the electron-induced loss of a singly charged oxygen cation from gas-phase VO(NH$_2$)$_2$ leaving neutral V(NH$_2$)$_2$ and 2 free electrons was studied in r2SCAN-D4//ωB97X-D3(BJ) (remark: not checked against measurements), where its thermochemical reaction threshold ΔE(0 K) equals 20.70 eV.

Within HSE06, an As dopant on a Zn site in wurtzite ZnO (q = +3) is found to have an on-site force constant of As along the softest direction of 45.1 eV/Å², an intermediate principal on-site spring constant k$_{mid}$ of arsenic of 47.7 eV/Å² and an on-site IFC of As (stiffest axis) of 47.7 eV/Å².

a single Ir adatom at an A-type step on Ir(111) was studied in transition-state theory on PBEsol with r2SCAN+rVV10's prefactor (remark: the same calculation in r2SCAN+rVV10 missed its lab check on barriers; the prefactor is assumed, and may be tenfold off), where its exchange rate per path for step descent at 25 °C equals 46000 s⁻¹, its exchange rate per path for step descent at 100 °C equals 1.6e+06 s⁻¹, its exchange rate per path for step descent at 250 °C equals 9.8e+07 s⁻¹ and its exchange rate per path for step descent at 400 °C equals 9.5e+08 s⁻¹.

Mo_Al in CoAl(110) (top surface layer, Al/Co-terminated) was studied in rev-vdW-DF2 (remark: this method missed its lab check on pure metals), where its substitution energy of Mo for Al relative to bulk Mo and bulk Al equals 1.52 eV and its segregation energy E$_{seg}$ with respect to the same type of site at a depth of 4.1 Å (negative if this site is favoured) equals -0.16 eV.